Calculated properties

Mo3AgO10 (P-4m2) | r²SCAN+U | density 3.39 g/cm³ | energy above competing phases 133 meV/atom
IrSr2O4 (I4_1/acd) | DFT (r2SCAN) | formation energy -2.19 eV per atom
Cd2(SH)SBr (P21/m), (001) surface | HSE06, as a correction to r²SCAN+rVV10 | ionisation energy by HSE06 at the most stable face 7.53 eV | electron affinity by HSE06 4.58 eV
Pd2S3 (Pmmn), neutral S vacancy | r²SCAN+rVV10 | change of the net moment by a vacancy 0.00 μB
AlCd (P6_3/mmc) | DFT (r2SCAN) | calculated band gap 0.00 eV
Ga5CuTi2 (P4/mmm) | DFT (r2SCAN) | volume 14.7 Å³ per atom
Ba5Sb2O2 (P4/mmm), neutral V_Ba defect, Ba-rich | r²SCAN+rVV10 | formation energy 3.39 eV
La2BaO4 (Fd-3m) | DFT (r2SCAN) | volume 20.6 Å³ per atom